First-principles data

DFT-HSE06 predicts that the complex formed by Al substituting for Sn and Zn substituting for Sn (AlSn–ZnSn) in rutile tin dioxide in P4₂/mnm, no. 136 (charge -2, spin 1/2, about Cs symmetry, nucleus: Sn with 6 O at 2.06 to 2.10 Å, 3.56 Å from the atom with the most spin) (remark: the isotropic part lacks core polarization) has a tin-119 hyperfine tensor eigenvalue with the smallest absolute value of 16.8 MHz, a principal ¹¹⁹Sn hyperfine coupling constant of intermediate magnitude of 17.9 MHz and a largest-magnitude ¹¹⁹Sn A-tensor principal component of 18.5 MHz.